Computed values

formula & system & functional & charge-state transition level (+/0) referenced to the VBM [eV] & charge-state transition level (+/0) under the CBM [eV] \\
\hline
m-HfO$_{2}$ & W–vacancy defect pair (W$_\text{Hf}$–V$_\text{O}$), on the O site with 4 Hf neighbours at a mean 2.20 Å, net spin 1 μB at charge +1 and 2 μB at charge 0 & DD-r2SCAN & 4.09 & 2.49 \\